Calculated properties

Formula	Space group	Case	Method	Atomic volume [Å^3/atom]
B₂SbAs	Cm, no. 8	uniaxial strain ∥ [100]: +2%	WC	16.2
NaLiWO₄	I4̄, no. 82	-	HSE06	16.4
YRu	P6₃/mmc, no. 194	-	vdW-DF3-opt1	22.5
CoNiGe₂Si₂	R3m, no. 160	-	PET-OMat-S (machine-learned potential)	14.1
Au2SiSe2S	Cmc21	-	vdW-DF2	28.6
MgTiZnGa	Pmmm, no. 47	-	vdW-DF-C09	15.8
BaPbNCl	Pmm2, no. 25	-	BEEF-vdW	28.8
SrMg₂Ag₄	I4/mmm, no. 139	uniaxial strain ∥ [110]: +1%	PBEsol	20.7
La₃ZrIr₂Rh₂	P4mm, no. 99	-	PET-OMAD-S (machine-learned potential)	20.8
NiCu15	P-6m2	-	HSE06	11.9
Hf2Te	C2/m	+2% biaxial strain in the (001) plane	HSE06	24.7
Sc₄AgHg₂In	R3̄m, no. 166	-	PBEsol	20.7